r2SCAN+D3(BJ)-ATM gives a sheet of NbWMoSe6 in Cm (1 layer) a work function of 5.5 eV. AM05 gives 4H-ZnS in P63mc a calculated largest energy gap near the Fermi level of 2.170 eV and a calculated highest occupied to lowest unoccupied eigenvalue gap of 2.170 eV. Measurements on it find a band gap of 3.85 eV (4H). HISS gives a V_Ga^0 center in SrAg3Ga in I4mm (25-atom supercell) a N(E) within ~0.4 eV of E_F of 0.309 states/eV per atom. DFT-r2SCAN predicts that EuZn in P4/mmm has a N(E) within ~0.4 eV of E_F of 1.971 states/eV per atom and a largest local magnetic moment (spin contribution) of 6.901 Bohr magnetons.